SnPbC2Si12 (space group R3m)
functional: DFT-PBE
energy of mixing from SnCSi6 and PbCSi6 in the R3m structure: 0.282 meV/atom